Li3TbDy2S6 (space group C2/m) by r2SCAN shifted to the HSE06 gap => refractive index in the long-wavelength limit 2.33, electronic part of the relative permittivity (εel) 5.42, refractive index n (λ = 589 nm) 2.45, long-wavelength refractive-index anisotropy 0.097, optical anisotropy Δn (589 nm) 0.118, Abbe no. 15
Ba2EuUO6 (space group #14) by r²SCAN => orbital-resolved DOS at EF for Ba 5d (eV⁻¹ per Ba atom) 0.030, orbital-resolved DOS at EF for Eu 5d (eV⁻¹ per Eu atom) 0.004, orbital-resolved DOS at EF for Eu 4f (eV⁻¹ per Eu atom) 4.71, orbital-resolved DOS at EF for U 6d (eV⁻¹ per U atom) 0.011, orbital-resolved DOS at EF for U 5f (eV⁻¹ per U atom) 5.57, orbital-resolved DOS at EF for O 2p (eV⁻¹ per O atom) 0.037
C12H12N2O5S (space group P-1) by r2SCAN+rVV10 => number of electrons in occupied 2p states per N atom 3.4, occupied N 2p band center relative to the valence band maximum -5.25 eV, number of electrons in occupied 3p states per S atom 1.3, occupied S 3p band center relative to the valence band maximum -6.28 eV
NbMnRuGe (space group F-43m) by r²SCAN => onset of interband transitions 0.89 eV, solar absorptance αs (opaque) 44 %, visible light transmittance of a 10 nm film 9 %, average interband contribution to Im(ε) in the 800–2500 nm range 4.4
KBe2NpBr8 (space group #148) by r2SCAN+rVV10 => modulus of the Np atomic spin moment with SO coupling 3.64 μ_B, total spin moment (SOC included) 3.88 μB per formula unit
SrCa7Mn7TiO23 (space group #1) by r2SCAN+U => local magnetic moment on Ti 0.04 μ_B
Y6S5 (space group #12) by r²SCAN (remark: metallic, and in good metals electrons carry most of the heat) => electronic thermal conductivity from the Wiedemann–Franz law at room temperature 13 W m-1 K-1, ratio of bulk modulus to shear modulus 1.93, longitudinal speed of sound 5.69 km/s, transverse sound velocity 3.15 km/s, average acoustic velocity 3.51 km/s, TD 370 K, minimum lattice contribution to the thermal conductivity 0.84 W m-1 K-1
Tl2ZnSnF6 (space group #148) by r²SCAN => mn* parallel to the (001) plane 0.99 m_0, conduction-band effective mass along c 0.54 m_0
La8NiRh2C (space group #10) by r²SCAN => volume per atom 30.9 Å^3/atom
RbGeVSe3 (space group #11) by r2SCAN+rVV10 => ΔEf -0.91 eV/atom
Cs2RhBr5 (space group #107) by HSE => computed bandgap 2.04 eV
HgCdTeSe (space group #160) by GW (G₀W₀@HSE06) => computed bandgap 0.59 eV
Cr2MnC2 (space group #63) by r²SCAN => magnitude of CQ(Mn) 10.6 MHz, position of the highest-frequency peak in the manganese NQR spectrum 3.16 MHz
CaBi2F11 (space group #72) by r²SCAN => avg. Bader charge (Ca) 1.75 e, avg. Bader charge (Bi) 2.84 e, avg. Bader charge (F) -0.68 e
Y3Ge2Si2 (space group C2/m) by r²SCAN => stiffness coefficient c11 184 GPa, stiffness coefficient c12 47.0 GPa, stiffness coefficient c13 40.1 GPa, stiffness coefficient c22 138 GPa, stiffness coefficient c23 65.8 GPa, stiffness coefficient c33 169 GPa
La2SnO5 (space group #55) by r²SCAN => avg. Bader charge (La) 2.12 e, avg. Bader charge (Sn) 2.47 e, avg. Bader charge (O) -1.34 e